Calculated properties

* Au2S in Pn-3m: SevenNet-0+D3(BJ) (machine-learned potential) lowest optical phonon frequency at Γ (imaginary shown as negative) 22.73 cm^-1
* vacancy-ordered double perovskite Cs2SnI6: PET-MAD-S 1.6 (machine-learned potential) Voigt–Reuss–Hill shear modulus 4.47 GPa, polycrystalline Young's modulus (Hill) 11.68 GPa, second-order elastic constant C11 12.62 GPa, second-order elastic constant C12 8.73 GPa, second-order elastic constant C44 7.72 GPa, polycrystalline Poisson's ratio ν (Hill average) 0.306
* Ti3Hf2C2N3 in I4/mmm, (001)-plane biaxial strain: +0.8%: LAK cell volume per atom 11.2 Å3/atom
* SnSi2C3 in Cm: PBE E_form 0.21 eV per atom
* Mg2SnPF3 in P4/mmm: SevenNet-l3i5 (machine-learned potential) lowest optical phonon frequency at Γ (imaginary shown as negative) -244.4 cm^-1
* RhCo3Si4 in R3: PBE (remark: without LO-TO splitting) top zone-centre optical mode 413 cm^-1
* Na5AsF2 in P4/mmm, under an applied pressure of 12 GPa: LDA mean density of states in a window of roughly ±0.2 eV centred on E_F 0.181 states/eV per atom
* lead strontium titanium oxide (PbSrTi2O6) in P4/mmm: PBE E_form -2.72 eV per atom